ωB97M-V/SMD//B3LYP-D4 gives the intermediate in the aqueous cleavage of the Zr-N bond of Zr(OH)3-NHZr(OH)3 (a cluster model of the oxidised surface of a nitride of Zr) by HF (3 further explicit waters, etchant at 1 mol/L, a path on which the metal first binds the new group; at this point: with the bond whole and a new group other than water on the metal) a Wiberg bond order (WBO) of the zirconium–nitrogen bond to the leaving group of 0.44, an intrinsic atomic orbital (IAO) charge on the Zr center of 1.76 e, a leaving-nitrogen IAO charge of -0.98 e and a Wiberg bond index of the newly formed Zr–F bond of 0.65.
r2SCAN-D4//ωB97X-D3(BJ) (ωB97X-V for some structures) predicts that the product complex for the gas-phase abstraction reaction ReF6 + H → ReF5 + HF (on the triplet surface) (remark: not checked against measurements; strong spin-orbit coupling is left out) has a ΔH(298 K) relative to separated reactants of -195.1 kJ mol⁻¹.
r2SCAN+rVV10 predicts that the reaction Hf(NMe2)4 → Hf(NMe2)3* + NMe2* (dissociative adsorption) on bare TiN(100) (1.16 nm² cell) (remark: crowded by its periodic images; its electronic state is in doubt) has a TS bond length of the Hf–N bond that is cleaved of 3.47 Å and a lower bound on the imaginary vibrational wavenumber of the transition state of 160 cm⁻¹.
r2SCAN+rVV10 on rescaled r2SCAN geometries gives Cl trapped at a vacancy of Ru in RuAl (space group Pm-3m) (Cl next to 8 Al and 3 Ru) (remark: not checked against measurements) an E_b of interstitial Cl to the vacancy (no ZPE, E_b > 0 for attraction) of 3.64 eV and an E_b(Cl–vacancy) for interstitial Cl (positive = bound, incl. r²SCAN ZPE) of 3.69 eV.
DFT-LDA predicts that (Zn, Mo) co-doped monoclinic ZrO2 (P21/c) with 3.12% Zn and 3.12% Mo on the cation sites (fully relaxed, single Zr30ZnMoO64 SQS) (remark: not checked against measurements) has a mean high-frequency relative permittivity of 5.46.
rev-vdW-DF2 predicts that the reaction Mo(N(CH3)2)4* → Mo(CH3NCH2)(N(CH3)2)3* + H* on Si-terminated hexagonal MoSi2(10-11) (remark: this method missed its lab check; the barrier may be too low, as DFT didn't follow the whole path) has a transition-state energy relative to the adsorbed reactant of 1.08 eV and a saddle-point energy with respect to the gaseous reactant of -1.43 eV.
r2SCAN+rVV10 predicts that zinc blende Al0.67Sc0.33N with Ca on 6.25% of the cation sites and compensating vacancies on 2.08% of the N sites (stress-free, one quasi-random Al29Sc16Ca3N47 cell) has an average Bader charge of Al of 2.47 e, an average Bader charge of Sc of 1.86 e, an average Bader charge of Ca of 1.42 e and an average Bader charge of N of -2.25 e.
scalar-relativistic Hartree-Fock gives the Rh–Au pair (neutral atoms, isolated) (lowest state found, impact parameter b = 0, vs. E_cm) (remark: not checked against measurements) a minimum internuclear distance at a collision energy of 1000 eV of 0.742 Å and a minimum internuclear distance at a collision energy of 3000 eV of 0.545 Å.
DD-r2SCAN predicts that a Li atom occupying an Al lattice site next to a Ti atom occupying an Al lattice site in wurtzite aluminum nitride (lowest-energy structure taken separately for each charge) (remark: not checked against measurements) has a charge-state transition level (2-/-) referenced to the VBM of 4.98 eV, a pressure coefficient of the energy separation from the VBM up to the (-1/-2) level of 19 meV/GPa and a pressure coefficient of the (-1/-2) transition level relative to the conduction band, as depth below the CBM of 25 meV/GPa.
r2SCAN+rVV10 predicts that m-phase Hf0.5Zr0.5O2 (P21/c) with a germanium content of 6.25% of all cations (in-plane lattice fixed to the polar phase's (001) plane at -2% biaxial strain, most stable orientation of this phase, one Hf15Zr15Ge2O64 special quasirandom structure) has a β angle of 97.5 °, a V/N_cation of 33.67 Å3 and an in-plane film stress, averaged over the two in-plane directions (tensile > 0) of -6.5 GPa.
RPBE//rev-vdW-DF2 gives Si adatom layer on Si/Ti-terminated Ti5Si3(0001) (slab cell with a surface area of 1.44 nm²) (remark: not checked against measurements; lies above a mixture of thinner and denser layers in rev-vdW-DF2; its magnetic state may differ from rev-vdW-DF2's) an average formation energy per adsorbate at a coverage of 14.6 nm⁻², relative to gas-phase SiH4 and H2 of -0.08 eV.
r2SCAN+rVV10 predicts that a free-standing (011) film of 8 cation layers cut from polar orthorhombic (Pca21) Hf0.5Zr0.5O2 (polar axis c, Hf and Zr in alternate planes, 1×2 cell, with 3 × (OH⁻ added on the positive face and H⁺ added on the negative face) per 75 Å² cell) (remark: the same calculation in HSE06 missed its lab check; it may have no barrier to the lower form; sensitive to the arrangement of H; only metastable; the k-mesh can miss a band edge) has an ionization energy from the bulk VBM at the positive polar surface of 6.84 eV and an IP (bulk VBM, P⁻ surface) of 6.76 eV.
rev-vdW-DF2 predicts that Al(C2H5)2(acac) adsorbed on Al/Ir-terminated IrAl(110) (acac: acetylacetonate) (remark: a bond is so stretched that an adsorbate may be little more than its pieces) has a d(Al_ads–Ir_surf), shortest of 2.55 Å, a shortest adsorbate-surface Al-Al bond length of 2.76 Å, a d(C_ads–Ir_surf), shortest of 2.18 Å, a d(C_ads–Al_surf), shortest of 2.39 Å, a d(H_ads–Al_surf), shortest of 1.96 Å and a d(O_ads–Al_surf), shortest of 1.85 Å.
HSE06 on r2SCAN+rVV10 geometries gives the perovskite phase of SrHfO3 ((001) film, -2% epitaxial strain, P21/m structure) (remark: not checked against measurements) a calculated energy gap of 5.89 eV.
r²SCAN gives an O atom (bonded to 1 In, 1 Ga and 2 Zn; 3.69 Å from the defect) at an O vacancy (charge +2; the missing O was bonded to 1 Ga and 2 Zn; nearest metals Zn at 2.6 Å, Zn at 2.8 Å, Zn at 2.9 Å, Ga at 2.9 Å and Ga at 3.5 Å) in amorphous InGaZnO4 (remark: not checked against measurements; a learned potential made the glass; without the cell's charged background, about 0.2 eV higher per unit of positive charge; with the core hole its sign may differ) an initial-state contribution to the O 1s binding energy shift from the average over O atoms in the defect-free film of 1.33 eV and an O 1s binding energy shift in the initial-state approximation, relative to the same atom without the defect of 0.20 eV.
PBEsol on r2SCAN geometries predicts that Mo solute in N3Ta4 (space group I4/mmm) (ordered alloy, X-rich limits defined by the elements or vacancy instability, phase diagram restricted to this compound and its elements) (remark: not checked against measurements; this route is in doubt) has an activation energy for interstitial diffusion at equilibrium under Ta-rich conditions, referenced to the most stable site of 10.16 eV and an activation energy for interstitial diffusion at equilibrium under N-rich conditions, referenced to the most stable site of 11.16 eV.
transition-state theory on r2SCAN+rVV10 gives the reaction Ru(dmbd)(CO)3 → C9H9O3Ru* + H* (by C-H scission; Ru(dmbd)(CO)3 = tricarbonyl(2,3-dimethylbutadiene)ruthenium) on bare Ru(0001) (1.01 nm² cell, gas at 10 Pa) (remark: this method missed its lab check on sticking probabilities; with estimated vibrations) a log₁₀ of the Arrhenius prefactor for the surface reaction starting from the adsorbed state, in s⁻¹, at 250 °C of 14.1 and a log k (base 10, k in s⁻¹) for the surface reaction from the adsorbed state at 250 °C of 11.2.
RPBE//r2SCAN+rVV10 predicts that the reaction SnH4(g) → SnH3* + H* (dissociative adsorption; SnH3 goes to the Ge atom and H to the Si atom) at the two atoms of one dimer (bare Si and bare Ge) on otherwise H-saturated Si(001)(2×1) (in-plane supercell area 2.36 nm²) (remark: not checked against measurements) has a precursor-state adsorption energy before reaction (negative = bound) of 0.07 eV and an energy of reaction, from isolated reactants to product of -1.78 eV.
HISS gives an O2 molecule at an interstitial site in amorphous InGaZnO with an In:Ga:Zn ratio of 1:1:4 (Fermi level at the CBM, referenced to gas-phase O2) (remark: a learned potential made the glass; not checked against measurements, and a related check on crystals missed; without dispersion) a standard deviation of the formation energy across sites adjacent to voids in charge state 0 of 0.32 eV, a standard deviation of the formation energy across sites adjacent to voids in charge state -1 of 0.38 eV and a standard deviation of the formation energy across sites adjacent to voids in charge state -2 of 0.21 eV.
r2SCAN+rVV10 predicts that the reaction GeH4 → GeH3* + H* (with the H going to the surface's O, opening one of the surface's Si-O bonds) on dehydrated a-SiO2 (1.4 free OH nm⁻², strained and exposed Si) (in-plane cell area 1.45 nm²) (remark: this method missed its lab check on barriers; one patch of a glass that a learned potential made; the slab has a lower form) has an energy barrier with respect to the adsorbed state of 1.28 eV and an apparent barrier (transition state vs. separated reactants) of 0.97 eV.
HSE06 ΔSCF on r2SCAN geometries gives a Sb atom occupying a B lattice site in cubic boron arsenide (charge 0, atom: Sb with 4 As at 2.51 to 2.66 Å, part of the defect) (remark: such values missed their lab check, which had only other elements) a Sb 3d BE shift referenced to the antimony-on-boron defect with charge +2 of -1.90 eV.
r²SCAN gives S substituting for Ni at the coincidence interface of Pnma NiSi(010) with Ta-terminated WC-type TaN(0001) (solute occupying an Ni site 0.6 Å from the interface plane, one per 1.42 nm², surface cells matched 5:19, rotated by 7.4°, TaN strained 3.5% and -3%) (remark: not checked against measurements; an idealized interface, with no sites tried inside the TaN) an E_seg vs. substitutional solute in bulk NiSi (E_seg < 0: segregation favored) of -1.90 eV.
RPBE predicts that a Si monovacancy in ditantalum silicide (Ta2Si) (space group I4/mcm) (remark: the same calculation in r2SCAN missed its lab check on diffusion in compounds) has an effective E_f of the defect in stoichiometric material at 300 °C of 2.42 eV.
ωB97M-V//PBE0-D3(BJ) gives the gas-phase reaction Nb(OEt)5 → Nb(OEt)4 + OEt (remark: not checked against measurements) a reaction enthalpy for bond cleavage at 298 K of 368.9 kJ mol⁻¹, a Gibbs free energy change of the reaction at 298 K and 1 bar of 304 kJ mol⁻¹, a Gibbs free energy change of the reaction at 500 K and 1 bar of 260 kJ mol⁻¹ and a Gibbs free energy change of the reaction at 700 K and 1 bar of 216 kJ mol⁻¹.
rev-vdW-DF2 predicts that solid Ga(C7H9N)Cl3 (C7H9N has SMILES Cc1cncc(C)c1) (molecular crystal in the P-1 structure, primitive cell of 2 formula units) (remark: this method missed its lab check on differences between like compounds; this functional's sublimation energies depend on the pseudopotentials) has a static-lattice sublimation energy of 123.7 kJ mol⁻¹, a molar sublimation enthalpy Δ_subH_m(298 K) of 116.7 kJ mol⁻¹, a static sublimation energy without molecular relaxation of 131.3 kJ mol⁻¹ and a negative of the intramolecular strain energy in the crystal of -7.7 kJ mol⁻¹.
LAK + Boltzmann transport with a constant mean free path predicts that delafossite palladium cobaltate (at the r2SCAN equilibrium geometry) (remark: the same calculation in r2SCAN missed its lab check; the mean Hall coefficient's sign depends on the scattering that is assumed; so anisotropic that a polycrystal's value can lie far from the mean; numerically unsure, as it hardly conducts in one direction) has a low-field Hall coefficient R_0 for H ∥ a at T = 295 K of -1.33 ×10⁻¹⁰ m³/C, an ordinary Hall resistivity per unit field ρ_H/B at 295 K for weak B along c (negative for electron-like conduction) of -2.44 ×10⁻¹⁰ m³/C and an ordinary ⟨R_H⟩ (295 K, B → 0, orientation average) of -1.70 ×10⁻¹⁰ m³/C.
HSE gives one added water molecule (whole or as two hydroxyls) in amorphous In-Ga-Zn oxide (In:Ga:Zn = 1:3:2) (at a site beside a void where it rests at charge 0 as two hydroxyls, with O bonded to Ga at 1.89 Å, Zn at 2.00 Å, Zn at 2.28 Å, and O bonded to Ga at 1.94 Å, Zn at 1.99 Å, Fermi level at the conduction band minimum, against water vapour) (remark: a learned potential made the glass; not checked against measurements, and a related check on crystals missed; without dispersion; one site in one model) a defect formation energy E^f[X^q] for q = 0 of -1.08 eV.
r2SCAN+rVV10 gives Mg-substituted polar orthorhombic Hf0.5Zr0.5O2 with Mg on 3.12% of cation sites and 1.56% of the O sites vacant to compensate it ((001)-oriented film at -1% epitaxial strain, biaxial, one Zr16Hf15MgO63 special quasirandom structure, uniform switching through the t-phase) a cell volume per cation at the saddle point of 33.02 Å3 and a calculated energy gap (at the transition state) of 4.48 eV.
transition-state theory with Eckart tunneling on ωB97M-V//ωB97X-D3(BJ) gives the gas-phase silylation SnCl2 + Si2H6 → Sn(SiH3)Cl + SiH3Cl (remark: not checked against measurements) a base-10 logarithm of the high-pressure-limit probability of reaction per collision at 100 °C of -21.6, a base-10 logarithm of the high-pressure-limit probability of reaction per collision at 200 °C of -18.1, a base-10 logarithm of the high-pressure-limit probability of reaction per collision at 300 °C of -15.8 and a base-10 logarithm of the high-pressure-limit probability of reaction per collision at 400 °C of -14.2.
r2SCAN-D4//ωB97X-D3(BJ) gives the gas-phase EI fragmentation Ir(O2CH) + e⁻ → [O2CH]⁺ (rearrangement ion) + Ir + 2e⁻ (remark: not checked against measurements; a ground state's spin is unsure) a thermochemical threshold E_th(0 K) of 10.87 eV.
r2SCAN-D4//ωB97X-D3(BJ) gives gaseous Ir(OH) (name: hydroxoiridium) (remark: the singlet is spin-contaminated, so the true gap is probably about twice this) an E_el(S = 0) − E_el(S = 1) of 0.26 eV.
rev-vdW-DF2 gives Ir(111) with adsorbed CH2C(O)CHCCHC a d(C_ads–Ir_surf), shortest of 1.98 Å, a d(O_ads–Ir_surf), shortest of 2.07 Å, a maximum C-C bond length within the adsorbate of 1.48 Å and a d(C–O) in the adsorbate of 1.31 Å.